DFT results

Ga_B in CuAl2-type dichromium boride (substituted fraction x = 1/8) was studied in optB88-vdW, where its near-Fermi-level density of states (DOS, window half-width ≈ 0.4 eV) equals 0.901 states/eV per atom.

A (101) slab of tetragonal Zr4NiCu (P4/mcc, tetragonal) (slab thickness = 6.0 Å) was studied in r2SCAN, where its near-Fermi-level density of states (DOS, window half-width ≈ 0.2 eV) equals 1.155 states/eV per atom.

A (100) slab of monoclinic Pd5Au (C2/m, monoclinic) (slab thickness = 9.0 Å) was studied in r2SCAN, where its surface energy equals 1.43 J/m².

V_F[0] in rhombohedral AgF2H (R-3m, rhombohedral) (32-atom supercell, referenced to the pure elements) was studied in LDA (remark: doubtful: it includes the strain energy of another functional's geometry), where its formation enthalpy equals 4.21 eV.

Within HSE06, Ta_W in orthorhombic W2MoReS8 (Imm2, orthorhombic) (substituted fraction x = 1/4) (remark: doubtful: the average over energy may be far from the value at the Fermi level itself, and can even change the other way) is found to have a near-Fermi-level density of states (DOS, window half-width ≈ 0.4 eV) of 0.185 states/eV per atom.

Within BEEF-vdW, tetragonal Ru2NiGeSi2 (P4/mmm, tetragonal) is found to have a near-Fermi-level density of states (DOS, window half-width ≈ 0.2 eV) of 0.357 states/eV per atom.

The (010) surface of InGaAl3Sb5 (Cm) (4.4 Å film) was studied in HSE06, where its average nearest-neighbor distance ⟨d_NN⟩ equals 2.635 Å, its slab thickness between the outermost nuclei equals 3.005 Å and its minimum interatomic distance equals 2.607 Å.

Within MVS, Al_P[0] in hexagonal SrAl2P2 (P6_3/mmc, hexagonal) (40-atom host supercell) (remark: doubtful: the moment doesn't fit the electron count, so bands are partly filled on this k-mesh) is found to have a calculated gap between the highest occupied and lowest unoccupied levels of 0.000 eV.